vdW-DF-C09 gives AuPd [Imma, #74] (remark: doubtful: it includes the strain energy of another functional's geometry) an energy relative to the R-3m order of -6.492 meV/atom.
r2SCAN gives AlZn2AgLa4 [C2, #5] (remark: doubtful: it includes the strain energy of another functional's geometry) an energy relative to the R-3m order of -1.271 meV/atom.
r2SCANh gives HfCaN2 [R-3m, #166] (P2/m ordering) (remark: doubtful: it includes the strain energy of another functional's geometry) an energy relative to the R-3m order of 0.005 meV/atom.
HISS predicts that BiSr2I [Imma, #74] (remark: doubtful: it includes the strain energy of another functional's geometry) has an energy relative to the R-3m order of 36.91 meV/atom.
RPA@r2SCAN gives Sc2AsSb [P4/mmm, #123] (P2/m configuration, 67% heteroatomic pairs) an energy relative to the R-3m order of 52.01 meV/atom.
HSE06 predicts that ScSrS2 [Imma, #74] (C2/m ordering) (remark: doubtful: it includes the strain energy of another functional's geometry) has an energy relative to the R-3m order of 78.66 meV/atom.
RPA@r2SCAN predicts that CaGeTe2 [P4/mmm, #123] has an energy relative to the R-3m order of -28.20 meV/atom.
SevenNet-0 (machine-learned potential) predicts that MgPbSSe [R-3m, #166] (R3m configuration, 12% heteroatomic pairs) has an energy relative to the R-3m order of 4.369 meV/atom.
PET-MAD-S 1.6 (machine-learned potential) predicts that InGeTe2 [P4/mmm] has an energy relative to the R-3m order of 3.411 meV/atom.
RPA@r2SCAN predicts that Ca2BiI [R-3m] (P2/m order with 50% unlike pairs) has an energy relative to the R-3m order of -0.222 meV/atom.
r2SCAN predicts that Cs4AsI [Imma, #74] has an energy relative to the R-3m order of -5.862 meV/atom.
EAM (force field) gives AgTi [Fd-3m, #227] an energy relative to the R-3m order of 1.818 meV/atom.